Computed values

| compound | space group | system | theory | remark | result |
|---|---|---|---|---|---|
| CrRu5Al4 | P4/mmm | - | AM05 | - | N(E) within ~0.2 eV of E_F 0.757 states/eV per atom; electron spin polarization in an energy window around E_F 17.21 %; largest on-site spin moment 1.231 Bohr magnetons |
| InAu2Sb | P-6m2 | (11-20) facet, 8.6 Å slab | DFT (LDA) | doubtful | N(E) within ~0.2 eV of E_F 0.516 states/eV per atom |
| Cu8Sn | I4/mmm | (001) surface, 3.7 Å film | WC | - | N(E) within ~0.2 eV of E_F 0.342 states/eV per atom |
| Hf2Ta2NbC5 | I4/mmm | (001) surface, 11.2 Å film | HISS | - | N(E) within ~0.2 eV of E_F 0.227 states/eV per atom |
| ZrCu2Zn | Fm-3m | - | HSE12s | - | N(E) within ~0.2 eV of E_F 0.250 states/eV per atom; average Fermi velocity 6.533 10⁵ m/s |
| ScAuZnIn | F-43m | (110) surface, 7.0 Å film | DFT (r2SCAN) | doubtful | N(E) within ~0.2 eV of E_F 0.598 states/eV per atom |
| BaLaZn2Si2 | P-3m1 | (11-20) facet, 4.2 Å slab | r2SCAN+SOC | - | N(E) within ~0.2 eV of E_F 0.800 states/eV per atom |
| PtAu | Cmmm | (100) facet, 6.9 Å slab | EV93 | - | N(E) within ~0.2 eV of E_F 0.825 states/eV per atom |
| Ti2AgAl3 | Cmmm | - | DFT-PBEsol | - | N(E) within ~0.2 eV of E_F 0.488 states/eV per atom; G_Hill 68.21 GPa; Hill Young's modulus E_H 171.9 GPa; ν (Hill average) 0.260; longitudinal sound velocity v_l (polycrystalline) 6.495 km s⁻¹; polycrystalline shear wave velocity 3.698 km s⁻¹ |
| YPd5Al2 | I4/mmm | (100) facet, 6.1 Å slab | BEEF-vdW | doubtful | N(E) within ~0.2 eV of E_F 0.325 states/eV per atom |
| FeSi-type CrGe | - | - | DFT-PBEsol | - | N(E) within ~0.2 eV of E_F 0.974 states/eV per atom; electron spin polarization in an energy window around E_F 29.05 %; largest on-site spin moment 0.772 Bohr magnetons |
| Ca3ZnAl3Sn2 | P-62m | (10-10) facet, 12.6 Å slab | DFT (LDA) | - | N(E) within ~0.2 eV of E_F 0.404 states/eV per atom |